Simulation summary

Compound & Space group & Case & Theory & Result \\
\hline
BaVO2H & P4/mmm & - & DFT (PBEsol) & formation energy from the elements -2.01 eV atom⁻¹ \\
CoNiFe6 & Cmmm & - & DFT (r2SCAN) & density of states N(E) averaged over approximately EF ± 0.2 eV 0.596 states/eV per atom; spin polarisation in the vicinity of the Fermi level -55.92 %; highest spin moment of any atom 2.854 Bohr magnetons \\
Nb4ZrFe5 & P4/mmm & at 6 GPa & hybrid DFT (HSE06) & density of states N(E) averaged over approximately EF ± 0.2 eV 0.559 states/eV per atom; spin polarisation in the vicinity of the Fermi level 16.65 %; highest spin moment of any atom 2.849 Bohr magnetons \\
Ti2FeN & R-3m & - & N12 & formation energy from the elements -0.87 eV atom⁻¹ \\
Mg7S2Se2Te3 & R3m & - & hybrid DFT (HSE06) & calculated Eg^dir 2.354 eV \\
Mg3Zn3Se2Te4 & P3m1 & - & DFT (PBEsol) & crystal density 4.587 g cm⁻³; nearest-neighbor distance averaged over all atoms 2.595 Å; a 4.304 Å; c-axis lattice parameter 21.16 Å; Zn-site bond length averaged over the 4 nearest neighbours 2.622 Å \\
LaAg6Si2 & P4/mmm & - & WC & density of states N(E) averaged over approximately EF ± 0.2 eV 0.413 states/eV per atom \\
Co2Cu3 & R-3m & - & rVV10 & formation energy from the elements 0.05 eV atom⁻¹ \\
ZrTi2VC4 & C2/m & -1.2% biaxial strain parallel to (001) & DFT (r2SCAN) & maximum first-shell bond length around carbon 2.283 Å; ε⊥ (normal to the (001) plane) 0.673 % \\
PdSn3 & Pmmn & +1% biaxial strain parallel to (001) & DFT (r2SCAN) & energy difference ΔE with respect to the unstrained lattice 1.148 meV atom⁻¹; mean in-plane stress σ∥ (positive = tensile) 0.705 GPa \\
Mg4Sc5Ni & P4/mmm & - & DFT (r2SCAN) & formation energy from the elements -0.13 eV atom⁻¹ \\
Cs4HClBr2 & P2/m & - & vdW-DF-C09 & Voigt–Reuss–Hill shear modulus 6.26 GPa; E_VRH 16.26 GPa; ν (Hill average) 0.299; polycrystalline longitudinal sound velocity 2.433 km s⁻¹; polycrystalline transverse sound velocity 1.304 km s⁻¹ \\